Q: What does r²SCAN+rVV10 give for Ce1 Rb2 S6 Sc2 (No. 12) (at 600 K)?
A: The frequency below which phonons contribute 50% of κL is 46 1/cm and the frequency below which phonons contribute 90% of κL is 170 1/cm.

Q: What does HSE06 + spin-orbit coupling give for holes in the valence band of Al1 In1 Se2 (No. 140)?
A: The highest power factor normalised by the relaxation time at 300 K is 10 ×10¹⁰ W/(m K² s), the highest power factor normalised by the relaxation time at 600 K is 29 ×10¹⁰ W/(m K² s) and the highest power factor normalised by the relaxation time at 900 K is 43 ×10¹⁰ W/(m K² s).

Q: What does r²SCAN + spin-orbit coupling give for holes in Ag2PdCl4 (Cmce) (remark: The undoped crystal's own electrons and holes change the coefficient by 10 μV/K or more up to 10¹⁸ per cm³ at 900 K, and the second set's often at heavier doping and lower temperature too. Those values hang on the gap, and on giving electrons and holes the same relaxation time. r2SCAN usually makes a gap too narrow. HSE06 gives these bands a gap of 2.32 eV)?
A: The maximum PF/τ at 300 K with a Seebeck coefficient of at least 100 μV/K in magnitude is 17 ×10¹⁰ W/(m K² s).

Q: What does r²SCAN give for Y1 Zn5 (No. 191)?
A: The percentage change in lattice constant a for a volume change of 1% is 0.36 and the percentage lattice strain Δc/c at 1% volume dilatation is 0.29.

Q: What does r²SCAN give for As5 S1 Sc6 (No. 12)?
A: The closest Sc–As contact distance is 2.71 Å and the closest Sc–S contact distance is 2.71 Å.

Q: What does r²SCAN give for O4 S1 Si1 Y2 (No. 57)?
A: The static dielectric constant κ is 16.

Q: What does r²SCAN+U give for LiFePO4 (Cmcm) (at 600 K)?
A: The median phonon mean free path for heat conduction is 8.6 nm, the median group velocity vg of the heat carriers is 3.5 km/s and the median lifetime of heat-carrying phonons is 2.3 ps.

Q: What does HSE06 + spin-orbit coupling give for electron transport in Hg1 Mg3 O4 (No. 65)?
A: The highest power factor normalised by the relaxation time at 300 K is 2.1 ×10¹⁰ W/(m K² s), the highest power factor normalised by the relaxation time at 600 K is 5.9 ×10¹⁰ W/(m K² s) and the highest power factor normalised by the relaxation time at 900 K is 11 ×10¹⁰ W/(m K² s).

Task: estimate the r²SCAN result for FeB-type YPt (Pnma).
Answer: thermal expansion coefficient along the a axis at 300 K 9.7 ppm/K, thermal expansion coefficient along the b axis at 300 K 3.6 ppm/K and c-axis CTE at 300 K 16.6 ppm/K

Q: What does r²SCAN + spin-orbit coupling give for holes in Tl2PtCl6 (Fm-3m)?
A: The Seebeck coefficient at 600 K and a carrier concentration of 1e+18 cm⁻³ is 797 μV/K, the Seebeck coefficient at 600 K and a carrier concentration of 1e+19 cm⁻³ is 598 μV/K, the Seebeck coefficient at 600 K and a carrier concentration of 1e+20 cm⁻³ is 400 μV/K and the Seebeck coefficient at 600 K and a carrier concentration of 1e+21 cm⁻³ is 197 μV/K.

Q: What does HSE give for the Si 2p3/2 XPS peak of stannite Cu₂ZnSiTe₄ (No. 121)?
A: The binding energy with respect to the top of the valence band is 100.54 eV.

Task: estimate the r²SCAN result for NdAsO4 (I41/a).
Answer: clamped-ion dielectric permittivity ε(∞) 3.70, vibrational part of the static dielectric constant 8.55, index of refraction (n) 1.92, n_max − n_min 0.027, sub-bandgap reflectance 0.100 and electronic polarizability αe 8.63 Å³ per formula unit